Calculated properties

formula  case  method  remark  result
a-SiO2 with OH:Si = 1:6 (Si36O75H6 cell)  reaction Si-O + H2O → Si-OH + H-O of one molecule with one Si-O bond, at the bond with the most stable TS found  rev-vdW-DF2 on r2SCAN+rVV10 geometries  barely checked against measurements; the glass is a bond-switching model; probably about 0.2 eV too low, to judge by coupled cluster on molecules  Ea (from the molecule's lowest state next to the bond) 0.73 eV
two-atom system of uncharged C and Ag in free space  lowest state found, impact parameter b = 0, vs. Ecm  scalar-relativistic Hartree-Fock  not checked against measurements  distance of closest approach r0 at E = 1000 eV 0.4131 Å; distance of closest approach r0 at E = 3000 eV 0.2657 Å
(0001)-oriented α-Al2O3 with its surface hydroxylated to 15.3 bridging OH per nm²  surface O atom (bonded to H and 2 Al, and to Hf of the adsorbate; donating an H bond to O; 0.1 Å above the adsorbate-free surface's top heavy atom; one of 2 alike) beside the adsorbed product of the step O-H* + Hf(OtBu)4 → O-Hf(OtBu)3* + tBuOH, 0.73 nm⁻² coverage  r2SCAN+rVV10  the product may have lower forms  oxygen–hydrogen bond length 0.97 Å; shortest O–Al bond length 1.84 Å; maximum O–Al bond length 2.12 Å; surface–adsorbate O–Hf bond length 2.33 Å; H···O distance of the donated hydrogen bond 1.93 Å
amorphous InGaZnO_x (In/Ga/Zn molar ratio 1/3/2)  nearest metal to an H on metal at an O vacancy holding one H (charge -1; with two electrons trapped on metals)  r2SCAN ΔSCF  not checked against measurements; a learned potential made the glass; some sites may ionize in a larger cell; some sites include a lasting rearrangement of the glass; most sites are probably less stable than at charge +1  Ga 2p binding energy shift scatter (1σ, 10 sites where the selected atom is Ga) 0.21 eV
surface reaction Mo(PF3)5(ad) → Mo(PF3)4(ad) + PF3(ad) on Si-terminated MoSi2(10-11) (hexagonal phase)  -  optB88-vdW//rev-vdW-DF2  this method puts whole depositions too far uphill  reaction energy with each species adsorbed separately -0.44 eV
SiH(CH3)2(a) → Si(CH3)2(a) + H(a) on the Cu(111) facet  -  harmonic transition-state theory on optB88-vdW//rev-vdW-DF2  the same calculation in rev-vdW-DF2 missed its lab check on barriers  log10(kf/s⁻¹) at 200 °C 10.2; log10(kf/s⁻¹) at 300 °C 10.8; log10(kf/s⁻¹) at 400 °C 11.3; log10 of the reverse reaction rate per site in s⁻¹ at unit coverages and 300 °C 11.5
amorphous InGaZnO_x (In/Ga/Zn molar ratio 2/1/1)  Ga atom (bonded to 4 O; 3.54 Å from the defect) at an O vacancy holding one H (charge -1; as H on metal; the missing O was bonded to 3 In and 1 Zn; nearest metals Ga at 1.6 Å, In at 1.7 Å, In at 2.4 Å, Zn at 3.0 Å and In at 3.6 Å)  DFT (r2SCAN)  such values missed their lab check; a learned potential made the glass; metals trap two of the electrons, and in HSE06 such forms are almost never as stable as charge +1  gallium-71 quadrupolar coupling C_Q -11.1 MHz; electric field gradient asymmetry parameter 0.54
cyclo[CH2CH2CH2CH2CH2CH] adsorbed on W(110)  -  rev-vdW-DF2  -  nearest surface W distance from adsorbate C 2.30 Å; nearest surface W distance from adsorbate H 2.00 Å; carbon–hydrogen bond length in the adsorbate 1.17 Å; d_max(C-C) within the adsorbate 1.55 Å